Formula; Symmetry; Theory; Calculated energy band gap [eV]
CuPt-ordered GaAlAs2; R3m; DD-r²SCANH with spin-orbit coupling; 1.78
MgPd₂; Pnma; r²SCAN; 0.00
barium cadmium tantalate (Ba₃CdTa₂O₉); P-3m1; HSE; 5.11
Cs₂HgGeTe₄; I-42m; HSE; 1.19
MgCd₂Te₃; Cc; HSE; 2.08
Cd4BeS5; I-4; HSE; 2.64
YAuO3; Pbcm; HSE; 3.77
langasite-type BNGS; -; HSE; 5.25